Computed values

We ran r²SCAN+D3(BJ) on SnW2S6 [P3m1, trigonal] ((0001) in-plane biaxial strain of -3%) and found that its strain energy is 32.76 meV atom⁻¹ and its average in-plane normal stress (+ tensile, − compressive) is -9.292 GPa. We ran PET-OMAD-S (machine-learned potential) on ordered NiGe0.5Si0.5 [P2_1/m, monoclinic] (biaxially strained by +2% in the (001) plane, cell otherwise fixed) and found that its strain energy is 11.45 meV atom⁻¹ and its average in-plane normal stress (+ tensile, − compressive) is 6.973 GPa. We ran MACE-MPA-0 (machine-learned potential) on Ni6VSi [P4/mmm, tetragonal] (uniaxially strained by +1.6% along [100], zero transverse strain) and found that its strain energy is 2.779 meV atom⁻¹ and its uniaxial stress (tension positive) is 4.964 GPa. We ran DFT (r2SCAN) on alpha-yttrium disilicate (uniaxially strained by -1% along [001]) and found that its strain energy is 0.621 meV atom⁻¹ and its uniaxial stress (tension positive) is -1.656 GPa. When CaB2F8 [P-3m1] (+1.6% biaxial strain in the (0001) plane) is calculated with rev-vdW-DF2, the strain energy is 1.443 meV atom⁻¹ and the average in-plane normal stress (+ tensile, − compressive) is 1.332 GPa. When CuV3O8 [C2/m] (-0.5% biaxial strain in the (010) plane) is calculated with SevenNet-l3i5 (machine-learned potential), the strain energy is 0.131 meV atom⁻¹ and the average in-plane normal stress (+ tensile, − compressive) is -0.324 GPa. We ran DFT (PBEsol) on N-Nb2O5 [C2/m] (-3.6% biaxial strain in the (001) plane) (remark: doubtful: the cell isn't fully relaxed) and found that its strain energy is 43.36 meV atom⁻¹ and its average in-plane normal stress (+ tensile, − compressive) is -13.36 GPa. When CrSi2 (chromium disilicide) [Fddd, orthorhombic] (strained +2.25% in shear between [010] and [100]) is calculated with DFT (PBEsol), the strain energy is 3.187 meV atom⁻¹ and the shear stress σs is 3.923 GPa. When HgAsSb [P3m1] (+1% biaxial strain in the (0001) plane) is calculated with DFT (PBEsol) (remark: doubtful), the strain energy is 1.077 meV atom⁻¹. When C4H5N3O5 [P-1, triclinic] ((001) in-plane biaxial strain of -1.5%) is calculated with rVV10, the strain energy is 0.578 meV atom⁻¹ and the average in-plane normal stress (+ tensile, − compressive) is -0.628 GPa. We ran rMS-RPBEl on ordered Cd0.5Hg0.5S0.25Te0.75 [P3m1, trigonal] ((0001) in-plane biaxial strain of +1%) and found that its strain energy is 1.185 meV atom⁻¹ and its average in-plane normal stress (+ tensile, − compressive) is 0.659 GPa. We ran DFT (PBEsol) on Hg3PbSSe3 [P3m1, trigonal] ((0001) in-plane biaxial strain of -4.5%) and found that its strain energy is 27.84 meV atom⁻¹ and its average in-plane normal stress (+ tensile, − compressive) is -3.352 GPa. When NiAs-type scandium monotelluride (uniaxially strained by -0.8% along [11-20]) is calculated with MACE-MPA-0 (machine-learned potential), the strain energy is 0.282 meV atom⁻¹ and the uniaxial stress (tension positive) is -0.442 GPa. When PbGe3SSe3 [Cm] (-2.25% uniaxial strain along [010], other dimensions held) is calculated with r²SCAN+rVV10, the strain energy is 3.843 meV atom⁻¹ and the uniaxial stress (tension positive) is -2.334 GPa. When Na5HF4 [C2/m, monoclinic] ((010) in-plane biaxial strain of -0.5%) is calculated with DFT (r2SCAN), the strain energy is 0.072 meV atom⁻¹ and the average in-plane normal stress (+ tensile, − compressive) is -0.500 GPa. We ran SevenNet-l3i5 (machine-learned potential) on Co7Mn [Fm-3m, cubic] (biaxially strained by +1% in the (110) plane, cell otherwise fixed) and found that its strain energy is 2.224 meV atom⁻¹ and its average in-plane normal stress (+ tensile, − compressive) is 3.258 GPa.